First-principles data

1. TlSr4Hf12TaO32 (R-3): HSE06 cell volume per atom 12.6 A^3/atom